compound  system  theory  remark  ⁶⁷Zn C_Q [MHz]
amorphous phase of InGaZnO4 (270 K/ps quench)  Zn atom (bonded to 4 O at 2.00 to 2.01 Å), defect-free, melt-quenched sample 3  LAK on r²SCAN geometries  such values missed their lab check; a learned potential made the glass  16.5